Simulation summary

LDA run on Cl12 Hf2 Ti1 Zr1 in P-31m, trigonal finished: DOS near EF (about ±0.4 eV) = 0.313 states/eV per atom
PBE run on Mo1 Ta1 in Cmmm, orthorhombic, neutral missing Ta atom (v_Ta), 32 atoms per supercell finished: DOS near EF (about ±0.4 eV) = 0.748 states/eV per atom
PBE run on Cr2 O4 V1 in Fd-3m, cubic, neutral missing O atom (Va_O), 28 atoms per supercell finished: DOS near EF (about ±0.4 eV) = 0.481 states/eV per atom, spin polarization near EF = 57.51 %, total spin moment per cell = 35.52 μB, maximum atom-resolved spin moment = 3.092 μB
PBE run on C49 HfSi2 in Cmcm finished: DOS near EF (about ±0.4 eV) = 0.236 states/eV per atom